DFT results

At the r2SCAN+rVV10 level, the reaction [C6H5N]H* + Ru(EtCp)2 → [C6H5N]Ru(EtCp)* + EtCpH (Ru(EtCp)2 = bis(ethylcyclopentadienyl)ruthenium) at a full inhibitor layer of aniline (bound by aniline + OH* → C6H6N* + H2O; 3.8 per nm²), less one molecule per cell, on disordered RuO2 on Ru(0001) with an OH density of 3.8 nm⁻² (ruthenium native-oxide model) (lateral cell area: 1.57 nm²) (remark: one patch of a glass that a learned potential made) shows a Bader charge of the reacting N atom at the transition state of -1.06 e, a Bader charge of the reacting H atom at the transition state of 0.27 e, a Bader charge of the reacting Ru atom at the transition state of 0.98 e and a Bader charge of the reacting C atom at the transition state of -0.24 e.
At the r2SCAN+rVV10 level, the reaction [C2H6N]* + Ru(tmm)(CO)3 → [C2H6N]Ru(tmm)(CO)2* + CO (Ru(tmm)(CO)3 = tricarbonyl(trimethylenemethane)ruthenium) at a full inhibitor layer of (dimethylamino)trimethylsilane (bound by SiMe3(NMe2) → SiC3H9* + C2H6N*; 0.8 per nm²) on amorphous HfO2 with no terminating surface groups (lateral cell area: 1.19 nm²) (remark: an unconfirmed saddle; one patch of a glass that a learned potential made) shows a Bader charge of the reacting N atom at the transition state of -1.23 e, a Bader charge of the reacting Ru atom at the transition state of 0.86 e and a Bader charge of the reacting C atom at the transition state of 1.18 e.
According to r2SCAN+rVV10, the reaction C8H10N* + H2 → PhNMe2 + H* at a full inhibitor layer of N,N-dimethylaniline (bound by PhNMe2 → C8H10N* + ½ H2; 2.2 per nm²) on clean TiN (100) facet (lateral cell area: 1.78 nm²) has a Bader charge of the reacting N atom at the transition state of -1.07 e and a Bader charge of the reacting C atom at the transition state of -0.32 e.
According to r2SCAN+rVV10, the reaction [C6H4FN]H* + Ru(EtCp)2 → [C6H4FN]Ru(EtCp)* + EtCpH (Ru(EtCp)2 = bis(ethylcyclopentadienyl)ruthenium) at a full inhibitor layer of FC6H4NH2 (bound by FC6H4NH2 → C6H5NF* + ½ H2; 2.5 per nm²), less one molecule per cell, on bare Ru(0001) (1.57 nm² cell) has a Bader charge of the reacting N atom at the transition state of -1.21 e, a Bader charge of the reacting H atom at the transition state of 0.25 e, a Bader charge of the reacting Ru atom at the transition state of 0.82 e and a Bader charge of the reacting C atom at the transition state of -0.13 e.
According to r2SCAN+rVV10, the reaction N-H* + Hf(MeCp)2Me(OMe) → N-Hf(MeCp)2Me* + MeOH (Hf(MeCp)2Me(OMe) = methoxo(methyl)bis(methylcyclopentadienyl)hafnium) on amorphous Si2N2O with 1.7 NH2, 3.4 OH and 3.4 NH per nm² (1.18 nm² cell) (remark: one patch of a glass that a learned potential made; the slab has a lower form) has a Bader charge of the reacting N atom at the transition state of -1.73 e, a Bader charge of the reacting H atom at the transition state of 0.57 e, a Bader charge of the reacting Hf atom at the transition state of 2.25 e and a Bader charge of the reacting O atom at the transition state of -1.22 e.
According to r2SCAN+rVV10, the reaction [C6H5N]H* + LaCp3 → [C6H5N]La(C5H5)2* + CpH (LaCp3 = tris(cyclopentadienyl)lanthanum) at a full inhibitor layer of aniline (bound by aniline → C6H6N* + ½ H2; 2.7 per nm²) on bare W(110) (1.48 nm² cell) has a Bader charge of the reacting N atom at the transition state of -1.25 e, a Bader charge of the reacting H atom at the transition state of 0.23 e, a Bader charge of the reacting La atom at the transition state of 1.89 e and a Bader charge of the reacting C atom at the transition state of -0.21 e.
At the r2SCAN+rVV10 level, the reaction [C6H6N]* + Ru(tmm)(CO)3 → [C6H6N]Ru(tmm)(CO)2* + CO (Ru(tmm)(CO)3 = tricarbonyl(trimethylenemethane)ruthenium) at a full inhibitor layer of aniline (bound by aniline + OH* → C6H6N* + H2O; 4.3 per nm²), less one molecule per cell, on amorphous InGaZnO4 with 6.9×10¹⁴ OH/cm² (lateral cell area: 1.16 nm²) (remark: a spectator ligand has slipped on or left its metal; one patch of a glass that a learned potential made; the slab has a lower form) shows a Bader charge of the reacting N atom at the transition state of -1.30 e, a Bader charge of the reacting Ru atom at the transition state of 0.81 e and a Bader charge of the reacting C atom at the transition state of 1.16 e.
At the r2SCAN+rVV10 level, the reaction N-H* + HfCl4 → N-HfCl3* + HCl at a full inhibitor layer of phenol (bound by phenol → C6H5O* + H*; 1.7 per nm²), less one molecule per cell, on amorphous Si3N4, surface groups: 4.3 NH2/nm² + 4.3 NH/nm² (lateral cell area: 1.16 nm²) (remark: one patch of a glass that a learned potential made; the slab has a lower form) shows a Bader charge of the reacting N atom at the transition state of -1.63 e, a Bader charge of the reacting H atom at the transition state of 0.46 e, a Bader charge of the reacting Hf atom at the transition state of 2.52 e and a Bader charge of the reacting Cl atom at the transition state of -0.76 e.
According to r2SCAN+rVV10, the reaction Ru(chd)(CO)2* + H2 → Ru(chd)(CO)2(H2) (which leaves the surface) on AlN(0001), with NH2 on three in four of the top Al atoms and NH3 on the rest, carrying the product of Ru(chd)(CO)3 → Ru(chd)(CO)2* + CO (1.00 nm² cell) (remark: the polar slab has an unscreened field; the surface rearranged as it relaxed) has a Bader charge of the reacting N atom at the transition state of -1.47 e and a Bader charge of the reacting Ru atom at the transition state of 0.77 e.
According to r2SCAN+rVV10, the reaction [C6H5N]H* + Ru(EtCp)2 → [C6H5N]Ru(EtCp)* + EtCpH (Ru(EtCp)2 = bis(ethylcyclopentadienyl)ruthenium) at a full inhibitor layer of aniline (bound by aniline → C6H6N* + ½ H2; 3.0 per nm²), less one molecule per cell, on bare Rh(111) surface (lateral cell area: 0.99 nm²) (remark: an unconfirmed saddle; r2SCAN+rVV10's magnetism here may be an artefact) has a Bader charge of the reacting N atom at the transition state of -1.21 e, a Bader charge of the reacting H atom at the transition state of 0.23 e, a Bader charge of the reacting Ru atom at the transition state of 0.85 e and a Bader charge of the reacting C atom at the transition state of -0.09 e.
According to r2SCAN+rVV10, the reaction [C6H6N]H* + Ru(EtCp)2 → [C6H6N]Ru(EtCp)* + EtCpH (Ru(EtCp)2 = bis(ethylcyclopentadienyl)ruthenium) at a full inhibitor layer of aniline (bound by aniline → aniline*; 0.9 per nm²) on non-crystalline Al2O3 with an areal fluorine density of 7.2 atoms nm⁻² (lateral cell area: 1.11 nm²) (remark: an unconfirmed saddle; one patch of a glass that a learned potential made; the slab has a lower form) has a Bader charge of the reacting N atom at the transition state of -1.41 e, a Bader charge of the reacting H atom at the transition state of 0.10 e, a Bader charge of the reacting Ru atom at the transition state of 0.76 e and a Bader charge of the reacting C atom at the transition state of -0.05 e.